DFT results

Task: estimate the r2SCAN result for the point defect Va_V⁰ in PtVZr2 [P4/mmm, tetragonal] (calculated in a cell of 32 atoms).
Answer: electronic density of states near the Fermi level (within about 0.4 eV) 0.730 states/eV per atom, spin polarization near E_F -38.08 %, total spin moment per cell 11.2 μ_B and largest on-site spin moment 2.031 μ_B

Q: What does HSE06 give for Nb2Ti2CN3 (110) [P4/mmm, tetragonal] (8.6-Å-thick slab) (remark: doubtful: it includes the strain energy of another functional's geometry)?
A: The surface energy is 1.42 J/m².

Task: estimate the SOGGA result for Bi6Sb4SeS [C2/m, monoclinic].
Answer: electronic density of states near the Fermi level (within about 0.4 eV) 0.444 states/eV per atom

Q: What does r2SCAN+rVV10 give for a freestanding sheet of Mo2S2SeTe [C2/m, monoclinic] (2-layer-thick film)?
A: The cleaving energy is 0.38 J/m².

Task: estimate the PBEsol result for the point defect Cu_i⁰ in VY6O12 [R-3, rhombohedral] (calculated in a cell of 38 atoms).
Answer: maximum host-atom displacement 0.285 Å

Task: estimate the PBEsol result for Zr2Hf (10-10) [P6/mmm, hexagonal] (4.3-Å-thick slab).
Answer: electron work function 3.53 eV

Task: estimate the r2SCAN-L result for Al2IrV [Fm-3m, cubic].
Answer: electronic density of states near the Fermi level (within about 0.2 eV) 0.471 states/eV per atom, mean magnitude of the group velocity on the Fermi surface 4.686 10⁵ m/s, spin polarization near E_F 53.10 % and largest on-site spin moment 2.242 μ_B

Task: estimate the r2SCAN result for the point defect Na_Pd (site 1 of 2) in D022 Pd3Nb (1 in every 27 substituted).
Answer: electronic density of states near the Fermi level (within about 0.4 eV) 0.494 states/eV per atom

Q: What does PBEsol+D3(BJ) give for the point defect Al_Ga in GaIn2P3 [P21, monoclinic] (1 in every 4 substituted)?
A: The theoretical largest gap near E_F is 0.913 eV and the theoretical occupied-unoccupied gap is 0.913 eV.

Task: estimate the PBEsol result for CaMgLa4Zn6 [I4/mmm].
Answer: K_0 46 GPa

Q: What does HSE03 give for Ir5Ta (010) [Cmmm, orthorhombic] (17.4-Å-thick slab)?
A: The theoretical bandgap is 0.00 eV.

Q: What does r2SCAN+SOC give for Mg4Sr (110) [I4/m, tetragonal] (5.1-Å-thick slab) (remark: doubtful: it includes the strain energy of another functional's geometry)?
A: The surface energy is 0.65 J/m².